First-principles data

## amorphous SiO2 surface with an OH density of 4.1 nm⁻², reaction O-[C4H12NSi]* + Ru(EtCp)(NC4H4) → O-Ru(NC4H4)* + [C4H12NSi]EtCp (Ru(EtCp)(NC4H4) = (ethylcyclopentadienyl)(pyrrolyl)ruthenium) at a full inhibitor layer of bis(dimethylamino)dimethylsilane (bound by SiMe2(NMe2)2 + H* → SiC4H12N* + C2H7N; 2.1 per nm²), surface cell area 1.45 nm², p = 10 Pa
transition-state theory on r²SCAN+rVV10 results
remark: not checked against measurements; a higher saddle may lie on the way; from a constrained structure, not a true saddle; one patch of a glass that a learned potential made; the slab has a lower form; with estimated vibrations
log10 of the net rate per site in s⁻¹ at 150 °C, ignoring competing reactions: -38.8
log10 of the net rate per site in s⁻¹ at 250 °C, ignoring competing reactions: -31.8
log10 of the net rate per site in s⁻¹ at 350 °C, ignoring competing reactions: -27.0

## bare ruthenium(0001), reaction HfCp(OMe)3 → C8H13HfO3* + H* (by C-H scission; HfCp(OMe)3 = (cyclopentadienyl)trimethoxohafnium) at a full inhibitor layer of acetic acid (bound by AcOH → C2H3O2* + ½ H2; 7.6 per nm²), less one molecule per cell,, surface cell area 1.57 nm², p = 10 Pa
transition-state theory on rev-vdW-DF2//r²SCAN+rVV10 results
remark: not checked against measurements; assumes that the H is carried off; with estimated vibrations
log10 of the net rate per site in s⁻¹ at 150 °C, ignoring competing reactions: -17.1
log10 of the net rate per site in s⁻¹ at 250 °C, ignoring competing reactions: -15.0
log10 of the net rate per site in s⁻¹ at 350 °C, ignoring competing reactions: -13.6